H2O2 on unpassivated NiAl(110), molecular adsorption, coverage 1.08 nm⁻² / r2SCAN+rVV10 (remark: at best metastable, as a reacted form is lower in r2SCAN+rVV10) / shortest O-Al bond length between adsorbate and surface 2.02 Å / largest Δr(O–O) upon adsorption 0.026 Å / largest change in d(O–H) from the free to the adsorbed molecule 0.022 Å